Q: What does r²SCAN-L give for SiSSe (Ima2) (remark: doubtful: it includes the strain energy of another functional's geometry)?
A: The energy relative to the C2/m structure is 2.75 meV/atom.

Measurements on Nb0.5Mo0.5 (alloy, bcc, Im-3m) find a Debye temperature of 380 K (calorimetric).
Q: What does GGA-PBEsol give for NbMo (Amm2)?
A: The elastic Debye temperature is 385.2 K.